First-principles data

DFT (r2SCAN) gives La8RhCu2 [C2/m] a real permittivity ε′ at 633 nm of -9.7 and an optical dielectric constant (imaginary part, 633 nm) of 23. DFT (r2SCAN) gives KBaHg6 [#187] a color coordinate L* of 62, an a* coordinate in CIELAB color space of 28, a CIELAB b* of -18 and a chroma (C*ab) of 33.